Simulation summary

Q: What does r²SCAN+rVV10 give for a surface Si atom (bonded to 3 Co and 3 Si, and to Cl and Mo of the adsorbate; 0.2 Å below the adsorbate-free surface's top heavy atom) beside intact adsorbed MoCl5 on bare CoSi2(111) slab whose topmost trilayer is Si–Co–Si (θ = 0.91 nm⁻²) (remark: at best metastable, as a reacted form is lower)?
A: The shortest bond length Si-Co is 2.16 Å, the longest bond length Si-Co is 2.24 Å, the shortest bond length Si-Si is 2.49 Å, the longest bond length Si-Si is 2.54 Å, the bond length Si-Cl (to the adsorbate) is 2.41 Å and the bond length Si-Mo (to the adsorbate) is 2.62 Å.